Calculations on Ba2As3O6Br (space group P21/m) with r2SCAN shifted to the HSE06 gap yield a refractive index n for 589 nm light polarised at 47° to the c axis of 1.85, a 589 nm refractive index along an indicatrix axis inclined at 30° to a of 1.90 and a refractive index for 589 nm light polarised parallel to the b-axis of 1.91.
With DFT-r2SCAN, we obtain for intermetallic Ni2RhCu (space group I4/mmm) an average interband ε₂ between 800 and 2500 nm of 54.
Calculations on Mn3VSb2(PO4)6 (space group R3) with r2SCAN+U yield a volume per atom of 13 A^3/atom.
With DFT-r2SCAN, we obtain for Li2Pd3B (lithium palladium boride) (space group P4_332) an interband ε_2 at 3 eV of 9.9 and an interband ε_2 at 5 eV of 3.7.
Calculations on intermetallic Sc4AuAl12 (space group Im-3m) with DFT-r2SCAN yield an ω_p of 3.21 eV, an rms Fermi velocity ⟨v_F²⟩^(1/2) of 4.67 ×10⁵ m/s and a ρ·λ of 24.3 ×10⁻¹⁶ Ω m².
With DFT-r2SCAN, we obtain for Am2Ta2O7 (americium tantalum oxide) (space group Fd-3m) an interband ε_2 at 0.5 eV of 11, an interband ε_2 at 0.75 eV of 11, an interband ε_2 at 1 eV of 9.4, an interband ε_2 at 1.25 eV of 4.2, an interband ε_2 at 1.5 eV of 3.1 and an interband ε_2 at 2 eV of 0.84.
Calculations on intermetallic Sc2Ga3 (space group Fdd2) with DFT-r2SCAN yield a DOS at E_F of 0.65 per eV per atom.
Calculations on Y2ON (space group C2/c) with DFT-r2SCAN yield a L* (CIELAB colour) of 90, a CIE 1976 a* coordinate of -12, a yellowness (b*) of 68 and a chroma (C*_ab) of 69.
Calculations on Sc3In2Se6 (scandium indium selenide) (space group C2/m) with r2SCAN+rVV10 (remark: metallic, and in good metals electrons carry most of the heat) yield a B/G of 1.53, a longitudinal acoustic velocity of 4.10 km s⁻¹, a transverse speed of sound of 2.42 km s⁻¹, a mean acoustic wave velocity of 2.68 km s⁻¹, a Debye temperature θ_D of 272 K and a κ_ph,min of 0.58 W/(m K).
Calculations on CsNi2Se3 (cesium nickel selenide) (space group P-3m1) with DFT-HSE06 yield a calculated E_g^dir of 1.23 eV and a bandgap calculated with spin–orbit coupling (SOC) of 0.96 eV.
Calculations on VZnGa2 (space group I-4m2) with DFT-r2SCAN (remark: metallic, and in good metals electrons carry most of the heat) yield a B/G of 1.54, a longitudinal acoustic velocity of 5.53 km s⁻¹, a transverse speed of sound of 3.26 km s⁻¹, a mean acoustic wave velocity of 3.62 km s⁻¹, a Debye temperature θ_D of 443 K and a κ_ph,min of 1.1 W/(m K).
With r2SCAN+U, we obtain for CsK2PuF6 (space group R3) a calculated E_g^dir of 2.16 eV and a bandgap calculated with spin–orbit coupling (SOC) of 1.87 eV.
Calculations on K2Si4O9 (space group P-1) with DFT-r2SCAN yield a mean Bader effective charge Q_B of K of 0.88 e, a mean Bader effective charge Q_B of Si of 3.34 e and a mean Bader effective charge Q_B of O of -1.68 e.
Calculations on ZrMn4Al (space group F-43m) with DFT-r2SCAN yield a zirconium electric field gradient (V_zz) of -3.21 ×10²¹ V/m², a Zr-site field-gradient asymmetry parameter of 0.00, an absolute value of the nuclear quadrupole coupling constant of zirconium of 13.6 MHz, a frequency of the uppermost Zr NQR line of 4.09 MHz, a manganese electric field gradient (V_zz) of -3.72 ×10²¹ V/m² and a Mn-site field-gradient asymmetry parameter of 0.76.
Calculations on intermetallic Ti5Zn2Ga (space group I4/mmm) with DFT-r2SCAN yield an absolute value of the nuclear quadrupole coupling constant of gallium of 4.61 MHz and a frequency of the uppermost Ga NQR line of 2.30 MHz.
With DFT-r2SCAN, we obtain for TmNiSi2 (thulium nickel silicide) (space group Cmcm) a 5d-projected local density of states at the Fermi level per eV per thulium atom of 0.45, a 3d-projected local density of states at the Fermi level per eV per nickel atom of 0.29 and a 3p-projected local density of states at the Fermi level per eV per silicon atom of 0.19.